According to rev-vdW-DF2, orthorhombic (NO$_2$)SbF$_6$ (nitronium hexafluoroantimonate) (No. 65) has a volume of 14.1 Å³/atom.